First-principles data

Compound  System  Theory  Remark  Result
c-[C(CC)CCCHCHCH]* → CCHCHCHC(C)CC* on Mo(321)  -  harmonic transition-state theory on rev-vdW-DF2  this method missed its lab check on barriers  log10 of the forward rate constant in s⁻¹ (200 °C) 4.9; log10 of the forward rate constant in s⁻¹ (300 °C) 6.4; log10 of the forward rate constant in s⁻¹ (400 °C) 7.5; log10 of the backward rate constant in s⁻¹ (300 °C) 6.9
clean NiSi(010) surface (indexed in Pnma with b as the shortest axis)  Zn atom (bonded to 2 C, and to 2 Si and Ni of the surface) of intact adsorbed ZnMe2, adsorbed at an areal density of 0.89/nm²  RPBE ΔSCF on r2SCAN+rVV10 geometries  its lab check passed, but had no case like this; the thin slab distorts; the surface is metastable, as it has a lower form; its calibration, in a metal, may not carry over; at best metastable, as a reacted form is lower  core-level Zn 2p3/2 binding energy (from the Fermi level, calibrated to one measured line) 1021.13 eV